DD-RSH-CAM predicts that substitutional chromium on the aluminum site (Cr_{Al}) in Al₃GaP₄ (P4̄3m, No. 215) (an ordered alloy) (remark: this method missed its lab check) has a most positive thermodynamically stable charge state of 1 e and a lowest stable charge state q of -1 e.
rev-vdW-DF2 predicts that S* on Rh(110) (1.6 S atoms/nm², most stable site) has a maximum host-atom displacement of 0.12 Å and an E_strain(host) of 0.12 eV.
ωB97M-V/C-PCM//B3LYP-D4 gives the aqueous HCl + Sn(OH)₃(OSnF₂(OH)) reaction that gives SnF₂Cl(OH) + Sn(OH)₄ (undissociated molecules at 1 mol/L in pure water, no explicit solvent) (remark: checked against only a few measurements) a reaction Gibbs energy ΔrG at 25 °C of -54.6 kJ/mol.
r2SCAN+rVV10//rev-vdW-DF2 gives the reaction 5/3 AlH3(N(CH3)3)(g) + WBr5(g) → W(s) + 5/3 AlBr3(g) + 5/3 N(CH3)3(g) + 5/2 H2(g) (remark: this method missed its lab check, putting depositions too far uphill) a ΔEel for the reaction of -4.16 eV, a Gibbs reaction energy at 200 °C, all gases at 1 bar each of -6.17 eV, a Gibbs reaction energy at 300 °C, all gases at 1 bar each of -6.56 eV and a Gibbs reaction energy at 400 °C, all gases at 1 bar each of -6.95 eV.
scalar-relativistic PBE0 predicts that an isolated pair of neutral Hf and Tl atoms (lowest electronic state found, head-on collision, by centre-of-mass energy) (remark: not checked against measurements) has a minimum interatomic separation R_min in a collision at 300 eV of 1.018 Å, a minimum interatomic separation R_min in a collision at 1000 eV of 0.776 Å and a minimum interatomic separation R_min in a collision at 3000 eV of 0.587 Å.
r2SCAN+rVV10 gives an isolated Ge adatom on Pt(100) (remark: this method missed its lab check on barriers) an adatom migration barrier for hopping in the most favorable direction of 1.042 eV.
r²SCAN gives substitutional hafnium on the silicon site (Hf_{Si}) in NiSi (Pnma, No. 62) a QTAIM atomic charge q(Hf) of 1.66 e, a Hf magnetic moment of 0 μB, a relaxation volume of 8.9 Å³, a minimum Hf-Ni distance of 2.43 Å and a minimum Hf-Si distance of 2.79 Å.
optB86b-vdW on r2SCAN geometries predicts that Ta dissolved in AlRh (Pm3̄m, No. 221) (rich limits set by the pure elements or spontaneous vacancies, ignoring other compounds) (remark: the same calculation in r2SCAN missed its lab check; may not be converged with the cell's size; this route is in doubt) has an activation energy for Al-vacancy-mediated diffusion at equilibrium under Rh-rich conditions, referenced to the most stable site of 3.05 eV and an activation energy for Al-vacancy-mediated diffusion at equilibrium under Al-rich conditions, referenced to the most stable site of 4.89 eV.
PBEsol ΔSCF on r2SCAN+rVV10 geometries predicts that an O atom (in C8H21HfN2O2; bonded to C and Hf) of the adsorbed product of the step O-Hf(NEtMe)3* + glycol → O-Hf(NEtMe)2(OCH2CH2OH)* + HNEtMe (earlier: Hf(NEtMe)4 binds at O-H and loses NEtMe as HNEtMe) on OH-terminated α-cristobalite SiO₂(101) bearing 4.9 single Si–OH groups per square nanometer (coverage 0.61 per nm²) (remark: not checked against measurements; the product may have lower forms) has a core-level O 1s binding-energy shift (relative to O bonded to H and C in gaseous glycol, a mean over 2 such atoms) of -1.90 eV.
HSE gives V_Ga near the interface of SiO₂ on the polar faces of Al₀.₂₅Ga₀.₇₅N (5.8 Å into the Al0.25Ga0.75N from interface 1, the metal face, (0001), of Al0.25Ga0.75N against SiO2, at a site bonded to 4 N) (remark: one site in one model; a metastable level; the defect moves or rebonds away from this site; includes a wider rearrangement of the stack; not converged with the cell's size; an unsure charge correction; a broken-symmetry spin state; this method missed its lab check) a defect transition level (+3/+1) above EV of Al₀.₂₅Ga₀.₇₅N of 1.04 eV.
transition-state theory on rev-vdW-DF2//r2SCAN+rVV10 predicts that the reaction H(g) + F* → HF(g) (abstraction by a radical) at a surface C atom on otherwise H-terminated diamond(001)-(2×1) surface (a neighbouring C bears H, 1.01 nm² cell) (remark: r2SCAN+rVV10 missed its lab check on barriers) has a log10 of the rate in s⁻¹ per unoccupied site for gas-phase reactant at 1 Torr crossing the barrier at 700 °C of 2.3, a log10 of the rate in s⁻¹ per unoccupied site for gas-phase reactant at 1 Torr crossing the barrier at 900 °C of 2.9 and a log10 of the rate in s⁻¹ per unoccupied site for gas-phase reactant at 1 Torr crossing the barrier at 1100 °C of 3.4.
HSE06 ΔSCF on r2SCAN+rVV10 geometries gives a surface Hf atom (bonded to 6 O, and to Cl of the adsorbate; 3.3 Å below the adsorbate-free surface's top heavy atom) beside intact adsorbed GaCl3 on amorphous HfO₂ bearing 6.7 OH groups per square nanometer (coverage 0.84 per nm²) (remark: its lab check passed, but had no case like this; one small patch, and a learned potential made the glass; its calibration, in a metal, may not carry over; a bond of the surface opens; less sure for a transition metal in a compound) an EB(Hf 4f7/2) (adsorbate-free surface E_vac = 0, calibrated to one experimental line) of 20.82 eV.
PBEsol on HSE06 geometries predicts that the oxygen–titanium complex (O_{C}–Ti_{Si}) in 4H-SiC (4H polytype, charge +1, spin 1/2, on the hexagonal site of C and the quasi-cubic site of Si, about Cs symmetry, nucleus: Ti with 3 C at 2.00 to 2.14 Å and 1 O at 2.13 Å, part of the defect and with the most spin) (remark: transition-metal guests' couplings missed their lab check; much of the isotropic part may be the PAW potential's error; the orbital term is left out, and may be large) has a ⁴⁷Ti Fermi contact term a_iso of 22.8 MHz.
HSE gives an O vacancy with added 2 H near the interface of HfO2 on Si(001) (6.5 Å into the amorphous HfO2 from interface 1, the upper (001) face of Si against HfO2) (remark: one site in one model; this method missed its lab check) an Et − Ev (+2/0), Si of 0.97 eV.
HSE06-D3(BJ)//r2SCAN+rVV10 gives the ligand transfer Cl* + Al(CH3)3 → CH3* + AlCl(CH3)2, which hands CH3 to a top Co atom (originally bonded to 5 Cl) on CoCl₂(101̄4) slab (1.49 nm² cell) (remark: r2SCAN+rVV10 missed its lab check on barriers; a higher saddle may lie on the way; a lower path may exist; its electronic state is in doubt) a barrier for the reverse step, starting from the adsorbed products of -0.09 eV.
LAK ΔSCF on r2SCAN geometries gives an Al atom (bonded to 1 O at 1.82 Å and 8 Ti at 2.70 to 3.16 Å; bonded to the added O; in the electrode's outer plane) at interstitial O (1.8 Å into the amorphous HfO2 from the electrode's outer plane) in a stack of amorphous HfO2 between Ti3AlC(001) electrodes (remark: atoms' shifts narrowly missed their lab check; one small model of the interface; the stack's own moments are left out; the frozen core made Al's shifts 12% off in test molecules) a ΔBE (Al 2p, same atom, with defect minus without) of 0.78 eV.